Calculated properties

NaFe4In2SbO12 (#14) by r2SCAN+U => mass density 5.60 g/cc, E_hull (compound itself excluded from the hull) 38 meV atom⁻¹
Bi4Te5 (P-3m1) by r2SCAN+rVV10 => V/N 35.0 A^3/atom
LaYH4 (#166) by DFT (r2SCAN) => V/N 13.4 A^3/atom
WNi3P5 (#31) by r2SCAN+rVV10 => V/N 13.2 A^3/atom
Ni6V2O11 (P-3) by r2SCAN+U => G 34 GPa, Young's modulus 82 GPa
Cs3RbPb2Sn2 (C2) by HSE06 with spin-orbit coupling => spin splitting at the bottom of the conduction band with the HSE06 hybrid functional 0.000 meV, HSE06 k-linear spin-splitting coefficient at the CBM 0.14 eV Å, HSE06 Rashba fraction of the CBM spin texture 22 %, fraction of the CBM spin texture along a single axis (HSE06) 88 %, overall proportion of CBM spin polarization along one axis from HSE06 88 %, valley splitting at the valence band maximum (HSE06) 0.000 meV
Sc2MoN4 (#186) by DFT (r2SCAN) => formation energy from the elements -1.35 eV per atom
NaPd2Pb (331) surface (#225) by r2SCAN+rVV10 => surface formation energy 0.80 J/m2
MoBe2C2 (#194) by r2SCANh => calculated VBM–CBM gap 0.22 eV
ordered Zr0.5Ti0.5Fe2 (#216), double counting: fixed, bands: pbesol, kelvin: 300 by PBEsol+DMFT at 300 K with a fixed double counting => magnetic-ion character at the poorer band edge in DMFT, set to 0 if gapless or if a wide band determines the gap 0.00 %
ZrMoO5 (#85) by r2SCAN+rVV10 => mass density 4.41 g/cc, E_hull (compound itself excluded from the hull) 88 meV atom⁻¹, atomisation energy per atom 6.49 eV per atom
In2SbAs (P3m1) by HSE06 with spin-orbit coupling => HSE06 separation of the Weyl nodes closest to the Fermi level 0.00 Å⁻¹, log10 conduction-band electron density (cm⁻³, HSE06, T = 300 K) 18.5